Simulation summary

Task: estimate the r²SCAN+rVV10 result for RhZrTe4 in P2/c.
Answer: density 7.06 g/cm^3, decomposition energy ΔEd (compound minus competing phases) 87 meV per atom, cohesive energy Ec 4.32 eV atom⁻¹ and total DOS at the Fermi energy 0.41 per eV per atom

Q: What does DFT-r2SCAN give for Ti7Ni4SiB12 in Pmmm?
A: The volume is 9 Å³ per atom.

Q: What does r²SCAN+rVV10 give for monoclinic gallium selenide (Ga3Se4) in Cc?
A: The volume is 25 Å³ per atom.

Task: estimate the DFT-r2SCAN result for BaSn2O5 in P-1 (no spin).
Answer: volume 15 Å³ per atom

Task: estimate the DFT-r2SCAN result for a (10-10)-oriented wurtzite beryllium oxide surface in P63mc.
Answer: surface energy γ 1.6 J/m2

Task: estimate the r²SCAN+U result for monoclinic YCo(BO3)2 in P2/c.
Answer: max. atomic moment 2.98 Bohr magnetons, saturation magnetization 0.00 T and FM stabilisation energy against the most favourable competing order -27 meV per magnetic atom

Q: What does r²SCAN+rVV10 give for triclinic CuSeS3 in P-1?
A: The volume is 21 Å³ per atom.

Task: estimate the r²SCAN+U result for tetragonal Ba8Y4CuW3O24 in I4/mmm.
Answer: net magnetization per magnetic atom after relaxation of the spin directions 0.00 Bohr magnetons

Q: What does DFT-r2SCAN give for monoclinic nickel titanium nitride (NiTi2N3) in C2/m?
A: The volume is 11 Å³ per atom.

Task: estimate the r²SCAN+U result for triclinic Mg3Co9Si16O39(CN)F9 in P1 (remark: the magnetic order is undecided).
Answer: max. atomic moment 2.64 Bohr magnetons, saturation magnetization 0.27 T and FM stabilisation energy against the most favourable competing order 0.0 meV per magnetic atom

Task: estimate the DFT-r2SCAN result for trigonal potassium calcium titanium telluride (K4CaTi4Te9) in P3m1.
Answer: net spin moment 0.1 μB per atom

Task: estimate the DFT-r2SCAN result for tetragonal strontium copper oxide (SrCu2O3) in I41/amd.
Answer: net spin moment 0.0 μB per atom

Q: What does r²SCAN+rVV10 give for rhombohedral bismuth sulfide (Bi3S5) in R-3m?
A: The volume is 26 Å³ per atom.

Q: What does DFT-r2SCAN give for Mn2NiPdCu4 in P4/mmm?
A: The current spin polarization P (maximized over direction) is 33 %, the maximum altermagnetic spin splitting is 0.65 eV, the average AM spin splitting is 0.078 eV and the energy by which the lowest altermagnetic ordering is favored over its best non-AM competitor is 12.0 meV per magnetic atom.

Task: estimate the DFT-r2SCAN result for monoclinic strontium yttrium silicide (Sr3Y2Si3) in Pc.
Answer: ΔEf -0.6 eV atom⁻¹

Q: What does DFT-PBEsol give for hexagonal MgScV2MoN5 in P63mc?
A: The ΔEf is -1.3 eV atom⁻¹.